Simulation summary

- Cu2 Ga8 Ir1 [C2/m]: r²SCAN states at Fermi level with spin-orbit coupling 0.29 per eV per atom
- copper nickel tin selenide [C2]: r²SCAN states at Fermi level with spin-orbit coupling 0.11 per eV per atom
- Zr2CrPt9 [P4/mmm]: r²SCAN states at Fermi level with spin-orbit coupling 0.67 per eV per atom, cohesive energy with spin-orbit coupling 5.90 eV/atom
- Mn2Pd4GaSn [R-3m]: r²SCAN states at Fermi level with spin-orbit coupling 0.35 per eV per atom